Calculated properties

compound, space group, case, method, remark, result
Y2NiIn, P4/mmm, -, MACE-MPA-0 (machine-learned potential), -, formation energy from the elements -0.44 eV per atom
TaW7, P4/mmm, "Pb_Ta defect, 1/4 substitution", r2SCAN+rVV10, -, substitutional energy 3.80 eV
Ca3Sn, P63/mmc, "neutral Sn_i defect, 24-atom simulation cell, Sn-rich chemical potentials", HSE06, doubtful: it includes the strain energy of another functional's geometry, formation enthalpy -0.14 eV
Cd4ZnS4Te(100) surface, Imm2, 8.3 Å thick layer, HSE06, -, avg. NN distance rNN 2.472 Å; distance between the top and bottom atomic planes of the slab 7.399 Å; minimum interatomic distance 2.307 Å
ZnS, P3m1, "Si substituting for S (site 6 of 8), 1 in 24", MACE-MPA-0 (machine-learned potential), -, substitutional energy 3.97 eV
Pt5Ag, Cmmm, -, EAM (force field), -, lowest optical phonon frequency at Γ (imaginary shown as negative) 88.97 1/cm
SrP2(001) surface, P21/c, 8.9 Å thick layer, LDA, doubtful: it includes the strain energy of another functional's geometry, γ_surf 0.81 J m⁻²
MgCd2O3, Cmc21, -, r²SCAN, -, atomic volume 14.6 Å^3/atom
LaYO4(010) surface, Cm, 5.9 Å thick layer, HSE06, -, calculated band gap 3.63 eV
Zr3S2Te4, P3m1, "Nb_Zr defect (site 2 of 3), 1/12 substitution", r2SCAN+D3(BJ)-ATM, doubtful, substitutional energy 1.71 eV
Zn7S6Se, R3m, "neutral Zn vacancy (site 2 of 7), 42-atom cell, from the pure elements", OFR2, doubtful: it includes the strain energy of another functional's geometry, formation enthalpy 4.06 eV
Ba3In2O5Se, P4/mmm, "Bi_Se defect, 1/4 substitution", PBEsol, doubtful, substitutional energy 2.85 eV